First-principles data

α-cristobalite SiO<sub>2</sub>(101) with a single-silanol density of 4.9 nm⁻², gain peak (mostly the rock of CH3 bonded to N) in the infrared difference spectrum (after less before, reacting groups only, field normal to the surface, 20 cm-1 line width) of the step Zn-O-H* + Hf(NMe2)4 → Zn-O-Hf(NMe2)3* + HNMe2 (earlier: ZnMe2 binds at O-H and loses Me as CH4, then H2O replaces the grafted group's Me with OH, releasing CH4), 1.6 nm² cell by r²SCAN+rVV10 (remark: such values missed their lab check in r2SCAN+rVV10; the product may have lower forms) → ω<sub>harm</sub> 1280 cm-1
β-Si<sub>3</sub>N<sub>4</sub>(0001) with NH<sub>2</sub> and NH coverages of 6.0 and 6.0 nm⁻², band of the Si-N stretch of NH2 bonded to Si (mixed with the motion of the slab's own bonds; 4 modes per cell) at the reacting site before the step Ru(chd)(CO)3 → Ru(chd)(CO)2* + CO (chd = 1,3-cyclohexadiene), 1.5 nm² cell by PBEsol (remark: such values missed their lab check in r2SCAN+rVV10) → intensity-weighted band center in the harmonic approximation 822 cm-1
clean Al(111) surface, band of the symmetric Al-Mo stretch of Mo bonded to four Al, two Cl and O (mixed with the motion of the slab's own bonds; Mo-Cl stretch of Cl bonded to Mo; one mode per cell) at the reacting site after the step MoO2Cl2 → MoOCl2* + O*, 1.1 nm² cell by rev-vdW-DF2 (remark: such values missed their lab check in r2SCAN+rVV10; the product may have lower forms; less sure, as it couples to atoms that were held) → ω<sub>harm</sub> 329 cm-1
Si(100)-(2×1), with one H on each dimer atom, band of the C-C stretch of CH3 bonded to C (mixed with the N-C stretch of CH3 bonded to N; N-C stretch of CH2 bonded to C and N; the 2nd highest in wavenumber of 3 such; one mode per cell) at the reacting site after the step Si-H* + Hf(NEtMe)4 → Si-Hf(NEtMe)3* + HNEtMe, 1.2 nm² cell by r²SCAN+rVV10 (remark: the product may have lower forms) → ω<sub>harm</sub> 1008 cm-1
amorphous InGaZnO<sub>4</sub> slab bearing 6.9 OH per square nanometer of surface, band of the bend of OH bonded to two Zn (mixed with the bend of OH bonded to Ga and In; the lower in wavenumber of 2 such; one mode per cell) at the reacting site before the step O-SiH2(NEt2)* + H2O → O-SiH2(OH)* + HNEt2 (earlier: SiH2(NEt2)2 binds at O-H and loses NEt2 as HNEt2), 1.2 nm² cell by PBEsol (remark: such values missed their lab check in r2SCAN+rVV10; one small patch, and a learned potential made the glass) → ω<sub>harm</sub> 732 cm-1